DFT results

Formula  Space group  Theory  Calculated minimum direct band gap [eV]  Calculated band gap including spin-orbit coupling [eV]  Calculated lowest direct bandgap including spin-orbit interaction [eV]
AuAlS2  Pccm, no. 49  HSE06  2.54  1.88  2.33